First-principles data

ordered Sn0.5Ge0.5S2(100) in I-4 | r²SCAN+rVV10 | surface energy 0.5 J/m2
Ir3Ti4W(001) in I4/mmm | DFT (r2SCAN) | work function 4.2 eV
F6NaRb2Sm in Fm-3m | GW (G0W0 from r²SCAN) (remark: 4f levels left out) | calculated band gap 10.9 eV
HgLi2Se4Sn in Pc | DD-r²SCANH with spin-orbit coupling | calculated band gap 2.5 eV; vs expt.: HgLi2Se4Sn (Pmn21): band gap 1.93 eV (single crystal)
AgCuHgS4Si in I-4 | HSE06 with spin-orbit coupling where it matters, at 300 K | density-of-states mass of the holes in HSE06 1.58 mₑ
CdHg2SeTe2 in Cmc21 | hybrid DFT (HSE06) | calculated band gap 0.5 eV
K4O5U(01-1) in P-1 | DFT (r2SCAN) | surface energy 0.4 J/m2
ThReB4 in Cmmm | r²SCAN+rVV10 | volume 11 Å³/atom
NiO8P2SrZn in P-1 | r²SCAN+U | energy of formation -2.5 eV/atom
Mg3ZnS4 in Pm-3m | hybrid DFT (HSE06) | calculated least direct gap 1.40 eV
IrLaMg4 in P-62m | DFT (r2SCAN) | volume 23 Å³/atom
CuPt2S4 in P2/m | r²SCANh | energy of formation -0.5 eV/atom
Fe3Ni in Fm-3m | DFT (r2SCAN) | energy of formation 0.0 eV/atom
O20Sn7Ti3 in Cmmm | DFT (r2SCAN) | energy to sulfide it with H2S -0.15 eV per H₂S
TaVW in I4mm | DFT (r2SCAN) | net moment 0.0 μB/atom
O6Si2Ti(31-1) in C2/c | r²SCAN+rVV10 | surface energy 1.5 J/m2
Ag2SeSnTe2 in Cmc21, interstitial nickel atom | the study of a defect (r²SCAN+rVV10, against HSE06's band edges) | defect's formation energy in mid-gap, under the growth that favours it 1.50 eV | interstitial's formation energy in mid-gap, from its element 0.77 eV
In31N32Si in Pm-3m | r²SCANh | net moment 0.0 μB/atom
AlO2Rb in Pbca | the study of doping limits (r²SCAN, against HSE06's band edges) | n-type doping limit below the conduction-band bottom 1.26 eV
ordered In0.875Ga0.125P in F-43m | a fit to the RPA's screening (on r²SCAN's bands) | inverse range of the screening 1.20 Å⁻¹
Ag3Mg4Zn in R-3m | DFT (r2SCAN) | net moment 0.0 μB/atom
CdPo in F-43m | the study of doping limits (r²SCAN, against HSE06's band edges) | n-type doping limit below the conduction-band bottom -1.21 eV | p-type doping limit above the valence-band top -0.13 eV | higher doping limit -0.13 eV
Au2Gd in I4/mmm | DFT (r2SCAN) | density 14.26 g/cm³ | energy above competing phases -64 meV/atom | cohesive energy 4.45 eV/atom | states at Fermi level 0.41 per eV per atom
monoclinic O3SiZn pyroxene | DFT (r2SCAN) | energy of formation -2.5 eV/atom; vs expt.: formation enthalpy -1262 kJ/mol (monoclinic, 298 K)